compound; symmetry; theory; formation enthalpy [eV atom⁻¹]
Rb3InTh2Te6; C2/m; r2SCAN+rVV10; -1.27
Y2Rh3AuGe4; P-4m2; DFT (r2SCAN); -0.78
NaTlTiCl6; P312, #149; r2SCAN+rVV10; -1.79
Fr2InBr5; I4mm, #107; r2SCAN+rVV10; -1.53
C14H13NO3S; P-1, #2; r2SCAN+rVV10; -0.19
PrCo12B6; R-3m; DFT (r2SCAN); -0.24
Fe5Si; C2/m, #12; DFT (r2SCAN); -0.12
C28H32Br2CuN8O2; P-1, #2; r2SCAN+rVV10; -0.13
Rb5GeP3; Pnma, #62; r2SCAN+rVV10; -0.48
ScPuCl5; C2/c; r2SCAN+rVV10; -2.37
Ir5Ga6; Immm, #71; DFT (r2SCAN); -0.45
Bi2InSe4Cl; C2/m, #12; r2SCAN+rVV10; -0.66
Ba3ZnP3; Cmce; r2SCAN+rVV10; -1.06
CsNpPo2; P63/mmc, #194; r2SCAN+rVV10; -1.17
TiPt6Sb; P4/mmm, #123; DFT (r2SCAN); -0.53
Cs5(AsO4)F2; Amm2; r2SCAN+rVV10; -2.21
ScCoC; P42/mmc; DFT (r2SCAN); -0.38
Sc6CoZn5; Cmmm, #65; DFT (r2SCAN); -0.39
W4Mn; I4/m, #87; DFT (r2SCAN); 0.14
K2Ge3As3; Pnnm, #58; r2SCAN+rVV10; -0.39
Mg2CuAu9; P4/mmm, #123; DFT (r2SCAN); -0.27
K3B5O8(OH)2; Fdd2, #43; DFT (r2SCAN); -2.33
Y6AuTe2; P-62m; r2SCAN+rVV10; -0.92
NiPdIrO6; P-31c, #163; r2SCAN+U; -0.77